Simulation summary

bare Mo(110), reaction [C5H4N]* + Mo(PhEt)2 → [C5H4N]Mo(PhEt)* + PhEt (Mo(PhEt)2 = bis(ethylbenzene)molybdenum) at a full inhibitor layer of pyridine (bound by pyridine → C5H4N* + ½ H2; 4.6 per nm²), 1.54 nm² cell / r2SCAN+rVV10 (remark: not checked against measurements; a structure isn't fully relaxed; from a constrained structure, not a true saddle) / transition-state energy relative to the separated reactants 2.29 eV / transition-state energy relative to the adsorbed state 3.09 eV
amorphous SiO$_2$ surface bearing 4.1 OH groups per nm², reaction [C6H14Si]H* + RuO4 → [C6H14Si]ORuO2(OH)* at a full inhibitor layer of butyl(dimethylamino)dimethylsilane (bound by SiMe2(nBu)(NMe2) + H* → SiC6H15* + C2H7N; 2.1 per nm²), 1.45 nm² cell / r2SCAN+rVV10 (remark: not checked against measurements; one patch of a glass that a learned potential made; the slab has a lower form) / transition-state energy relative to the separated reactants 0.49 eV / transition-state energy relative to the adsorbed state 1.09 eV / E(adsorbed products) − E(separated reactants) -1.21 eV
amorphous HfO$_2$ surface bearing 6.7 OH groups per nm², reaction [C4H9O3P]H* + Ru(EtCp)2 → [C4H9O3P]Ru(EtCp)* + EtCpH (Ru(EtCp)2 = bis(ethylcyclopentadienyl)ruthenium) at a full inhibitor layer of butylphosphonic acid (bound by BuPO3H2 + OH* → PC4H10O3* + H2O; 3.3 per nm²), less one molecule per cell,, 1.19 nm² cell / HSE06-D3(BJ)//r2SCAN+rVV10 (remark: not checked against measurements; from a constrained structure, not a true saddle; one patch of a glass that a learned potential made) / transition-state energy relative to the separated reactants 1.71 eV / transition-state energy relative to the adsorbed state 3.07 eV
vitreous Ta$_2$O$_5$, reaction Ta-O + H2 → Ta-H + H-O of one molecule with one Ta-O bond, lowest found in a search over such bonds / r2SCAN on r2SCAN+rVV10 geometries (remark: barely checked against measurements; a learned potential made the glass; probably about 0.2 eV too low, to judge by coupled cluster on molecules; the search is unsure in glasses with a metal; reducing the cations instead may be far more favourable; the attacked bond doesn't fully break) / energy of the transition state with respect to the separated reactants (free molecule and glass) 0.79 eV
amorphous Al2O3 with 7.2 OH per nm², reaction O-H* + MoCl5 → O-MoCl4* + HCl at a full inhibitor layer of CF3C2H4SH (bound by CF3C2H4SH + OH* → C3H4SF3* + H2O; 2.7 per nm²), 1.11 nm² cell / r2SCAN+rVV10 (remark: not checked against measurements; an unconfirmed saddle; one patch of a glass that a learned potential made; other bonds change too; the slab has a lower form) / transition-state energy relative to the separated reactants 0.21 eV / transition-state energy relative to the adsorbed state 2.06 eV / shift of the transition-state energy by the inhibitor, inhibited less uninhibited surface, each at its best site 1.52 eV
(2×1) Si(100) with Cl on every dimer atom, one each, etch step (*Si)GeCl3 + Cl(g) → *Si• + GeCl4(g) (Cl• breaking the last Ge-Si back bond, from the Ge side; once the site has reacted with 2 Cl2; Ge in place of the reacting Si atom), 1.18 nm² cell / HSE06-D3(BJ)//r2SCAN+rVV10 (remark: this method missed its lab check on barriers; a lower path may exist; includes the strain of a crowded layer; semilocal DFT tends to lower or remove radicals' barriers; without the halogen atom's spin-orbit coupling) / transition-state energy relative to the separated reactants 0.26 eV
hydroxylated m-ZrO$_2$(-111) with 4.5 × 10¹⁴ bridging OH/cm², reaction Ru(tmm)(CO)3 → Ru(tmm)(CO)2* + CO (Ru(tmm)(CO)3 = tricarbonyl(trimethylenemethane)ruthenium) at a full inhibitor layer of acetylacetone (enol) (bound by Hacac + OH* → C5H7O2* + H2O; 3.0 per nm²), less one molecule per cell,, 1.33 nm² cell / r2SCAN+rVV10 (remark: not checked against measurements; a spectator ligand has slipped on or left its metal; the reference layer relaxed to a lower form) / transition-state energy relative to the separated reactants 1.33 eV / transition-state energy relative to the adsorbed state 1.93 eV / shift of the transition-state energy by the inhibitor, inhibited less uninhibited surface, each at its best site 0.63 eV / E(adsorbed products) − E(separated reactants) 0.99 eV / overall reaction energy, separated reactants to separated products 1.17 eV
amorphous MoO$_3$ with 4.1 OH/nm² (model of the native oxide on Mo), reaction OH* + aniline → NHPh* + H2O, 1.46 nm² cell / rev-vdW-DF2//r2SCAN+rVV10 (remark: r2SCAN+rVV10 missed its lab check on barriers; one patch of a glass that a learned potential made) / transition-state energy relative to the separated reactants 0.39 eV
pristine Cu(111), reaction [CH3O3S]* + Ru(tmm)(CO)3 → [CH3O3S]Ru(tmm)(CO)2* + CO (Ru(tmm)(CO)3 = tricarbonyl(trimethylenemethane)ruthenium) at a full inhibitor layer of methanesulfonic acid (bound by MeSO3H → CH3SO3* + ½ H2; 5.4 per nm²), less one molecule per cell,, 1.48 nm² cell / rev-vdW-DF2//r2SCAN+rVV10 (remark: not checked against measurements; the reference layer relaxed to a lower form) / transition-state energy relative to the separated reactants 1.33 eV / transition-state energy relative to the adsorbed state 1.77 eV / E(adsorbed products) − E(separated reactants) 0.84 eV / overall reaction energy, separated reactants to separated products 1.08 eV
pristine Ru(0001), reaction Hf(NMe2)4 → C8H23HfN4* + H* (by C-H scission; Hf(NMe2)4 = tetrakis(dimethylamido)hafnium) at a full inhibitor layer of methanethiol (bound by MeSH → CH3S* + ½ H2; 6.3 per nm²), less one molecule per cell,, 1.57 nm² cell / rev-vdW-DF2//r2SCAN+rVV10 (remark: not checked against measurements; the inhibitors move aside, over an unknown barrier) / transition-state energy relative to the separated reactants 0.31 eV / transition-state energy relative to the adsorbed state 0.57 eV / shift of the transition-state energy by the inhibitor, inhibited less uninhibited surface, each at its best site 3.14 eV / E(adsorbed products) − E(separated reactants) -0.06 eV
W native oxide, modeled as a-WO$_3$ with 4.1 OH/nm², reaction O-H* + MoO2Cl2 → O-MoO2Cl* + HCl at a full inhibitor layer of (dimethylamino)trimethylsilane (bound by SiMe3(NMe2) + H* → SiC3H9* + C2H7N; 2.7 per nm²), 1.46 nm² cell / r2SCAN+rVV10 (remark: not checked against measurements; from a constrained structure, not a true saddle; one patch of a glass that a learned potential made; the products lie above the transition state) / transition-state energy relative to the separated reactants 0.89 eV / shift of the transition-state energy by the inhibitor, inhibited less uninhibited surface, each at its best site 1.18 eV
a-Si$_3$N$_4$ slab terminated by NH$_2$ (4.3 nm⁻²) and NH (4.3 nm⁻²), reaction [C2H3O2]* + Hf(NMe2)4 → NMe2* + [C2H3O2]Hf(NMe2)3 (Hf(NMe2)4 = tetrakis(dimethylamido)hafnium) at a full inhibitor layer of acetic acid (bound by AcOH + NH2* → C2H3O2* + NH3; 4.3 per nm²), less one molecule per cell,, 1.16 nm² cell / r2SCAN+rVV10 (remark: not checked against measurements; from a constrained structure, not a true saddle; its edge-sharing tetrahedra may be unusually reactive; one patch of a glass that a learned potential made; the slab has a lower form) / transition-state energy relative to the separated reactants 0.25 eV / transition-state energy relative to the adsorbed state 1.39 eV
pristine W(110), reaction HfI4 → HfI3* + I* at a full inhibitor layer of pyridine (bound by pyridine → C5H4N* + ½ H2; 4.7 per nm²), 1.48 nm² cell / r2SCAN+rVV10 (remark: not checked against measurements; from a constrained structure, not a true saddle; the inhibitors move aside, over an unknown barrier) / transition-state energy relative to the separated reactants 0.05 eV / transition-state energy relative to the adsorbed state 0.54 eV / shift of the transition-state energy by the inhibitor, inhibited less uninhibited surface, each at its best site 5.25 eV
disordered RuO$_2$ adlayer on Ru(0001) with surface OH coverage of 3.8 per nm² (model of native RuOx on Ru), reaction O-H* + Ru(tmm)(CO)3 → O-Ru(CO)3(tmm·H)* (Ru(tmm)(CO)3 = tricarbonyl(trimethylenemethane)ruthenium) at a full inhibitor layer of (dimethylamino)trimethylsilane (bound by SiMe3(NMe2) + H* → SiC3H9* + C2H7N; 2.5 per nm²), 1.57 nm² cell / optB88-vdW//r2SCAN+rVV10 (remark: not checked against measurements; a surface atom is drawn up, over an unknown barrier; from a constrained structure, not a true saddle; its electronic state is in doubt; one patch of a glass that a learned potential made; the true top may be higher) / transition-state energy relative to the separated reactants 1.57 eV / transition-state energy relative to the adsorbed state 2.24 eV / shift of the transition-state energy by the inhibitor, inhibited less uninhibited surface, each at its best site 1.75 eV
amorphous TiO2 with 4.1 OH per nm², reaction O-H* + Ru(EtCp)2 → O-Ru(EtCp)* + EtCpH (Ru(EtCp)2 = bis(ethylcyclopentadienyl)ruthenium) at a full inhibitor layer of 3-hexyne (bound by hexyne + H* → C6H11*; 2.7 per nm²), less one molecule per cell,, 1.46 nm² cell / r2SCAN+rVV10 (remark: not checked against measurements; an unconfirmed saddle; one patch of a glass that a learned potential made) / transition-state energy relative to the separated reactants 1.13 eV / transition-state energy relative to the adsorbed state 2.21 eV / shift of the transition-state energy by the inhibitor, inhibited less uninhibited surface, each at its best site 0.73 eV
hydrogenated amorphous silicon carbide (a-SiC:H, 42 at.% H, Si$_{40}$C$_{44}$H$_{60}$ cell), reaction Si-H + HF → Si-F + H2 of one molecule with one Si-H bond, at one 1.48 Å bond picked as typical, with the attacked Si bonded to 1 H and 3 C, and the leaving H to 1 Si / PBE0-D3(BJ) on r2SCAN+rVV10 geometries (remark: barely checked against measurements; the glass is a bond-switching model; probably about 0.2 eV too low, to judge by coupled cluster on molecules) / energy of the transition state with respect to the separated reactants (free molecule and glass) 1.63 eV / energy barrier relative to the most stable pre-reaction complex at the bond 1.92 eV
vitreous AlN, reaction Al-N + NH3 → Al-NH2 + H-N of one molecule with one Al-N bond, at one 1.86 Å bond picked for a low transition state, with the attacked Al bonded to 4 N, and the leaving N to 4 Al at angles of 86°, 107° and 162° to the bond / rev-vdW-DF2 on r2SCAN+rVV10 geometries (remark: barely checked against measurements; a learned potential made the glass; other bonds change too; probably about 0.2 eV too low, to judge by coupled cluster on molecules; the search is unsure in glasses with a metal; the attacked bond doesn't fully break) / energy of the transition state with respect to the separated reactants (free molecule and glass) 0.15 eV
organosilicate glass (SiCOH) with CH2 as a quarter of its bridges (modelled as Si32C16O48H32), reaction Si-O + H2O → Si-OH + H-O of one molecule with one Si-O bond, at one 1.63 Å bond picked for a low transition state, with the attacked Si bonded to 4 O, and the leaving O to 2 Si at an angle of 134° to the bond / PBE0-D3(BJ) on r2SCAN+rVV10 geometries (remark: barely checked against measurements; the glass is a bond-switching model; probably about 0.2 eV too low, to judge by coupled cluster on molecules) / energy of the transition state with respect to the separated reactants (free molecule and glass) 0.94 eV / energy barrier relative to the most stable pre-reaction complex at the bond 1.45 eV
borosilicate glass with four B to 15 Si (modelled as Si30B8O72), reaction B-O + NH3 → B-NH2 + H-O of one molecule with one B-O bond, at one 1.36 Å bond picked as typical, with the attacked B bonded to 3 O, and the leaving O to 1 B and 1 Si at an angle of 143° to the bond / r2SCAN+rVV10 (remark: barely checked against measurements; the glass is a bond-switching model; probably about 0.2 eV too low, to judge by coupled cluster on molecules) / energy of the transition state with respect to the separated reactants (free molecule and glass) 0.72 eV / energy barrier relative to the most stable pre-reaction complex at the bond 1.56 eV
pristine TiN(100), reaction MoO2Cl2 → MoO2Cl* + Cl* at a full inhibitor layer of trimethoxy(phenyl)silane (bound by SiPh(OMe)3 → SiC8H11O2* + CH3O*; 1.1 per nm²), less one molecule per cell,, 1.78 nm² cell / rev-vdW-DF2//r2SCAN+rVV10 (remark: not checked against measurements) / transition-state energy relative to the separated reactants -3.74 eV / transition-state energy relative to the adsorbed state 0.66 eV / shift of the transition-state energy by the inhibitor, inhibited less uninhibited surface, each at its best site -0.48 eV / E(adsorbed products) − E(separated reactants) -4.07 eV
Cu2O(100) with 5.6 bridging OH per nm² (a model of copper's native oxide), reaction O-H* + MoCl5 → O-MoCl4* + HCl at a full inhibitor layer of bis(dimethylamino)dimethylsilane (bound by SiMe2(NMe2)2 + H* → SiC4H12N* + C2H7N; 1.4 per nm²), 1.43 nm² cell / optB88-vdW//r2SCAN+rVV10 (remark: not checked against measurements; an unconfirmed saddle) / transition-state energy relative to the separated reactants -1.06 eV / transition-state energy relative to the adsorbed state 0.74 eV / shift of the transition-state energy by the inhibitor, inhibited less uninhibited surface, each at its best site 0.66 eV
amorphous SiO2 with one OH group to six Si (modelled as Si36O75H6), reaction Si-OH + H2O → Si-OH + H2O of one molecule with one Si-OH bond, at one 1.61 Å bond picked as typical, with the attacked Si bonded to 4 O, and the leaving O to 1 H and 1 Si at an angle of 127° to the bond / rev-vdW-DF2 on r2SCAN+rVV10 geometries (remark: barely checked against measurements; the glass is a bond-switching model; probably about 0.2 eV too low, to judge by coupled cluster on molecules) / energy of the transition state with respect to the separated reactants (free molecule and glass) 0.94 eV / energy barrier relative to the most stable pre-reaction complex at the bond 1.42 eV
bare Si(001)-2×1 surface with one Sn atom occupying the closest equivalent top-layer position that has no bond to the site, reaction AsH3(g) → AsH2* + H* (dissociative adsorption) at the two atoms of one dimer (bare Si and bare Si), 2.36 nm² cell / RPBE//r2SCAN+rVV10 (remark: r2SCAN+rVV10 missed its lab check on barriers) / transition-state energy relative to the separated reactants 0.18 eV / reverse reaction barrier 1.98 eV